Calculated properties

We ran r2SCAN+rVV10 on monoclinic SnCeCs<sub>2</sub>S<sub>4</sub> (P2/m) and found that its mean atomic volume is 30 A^3/atom.
We ran r2SCAN+U+rVV10 on V3OF11 (P21) and found that its calculated band gap E<sub>g</sub> is 1.8 eV.